Computed values

| Compound | System | Method | ΔE_mix vs. isostructural 2D HfTaSe4 and 2D ZrTaSe4 [meV atom⁻¹] |
|---|---|---|---|
| HfZrTa2Se8 | ultrathin sheet | r²SCAN | 0.043 |